DFT results

Within r2SCAN+rVV10, single V atom on free-standing ML 1H-WSe2 with an in-plane Se divacancy, both vacancies in the top face at adjacent sites (at the transition state for passing through) is found to have a sheet distortion energy (E_dist) of 3.68 eV.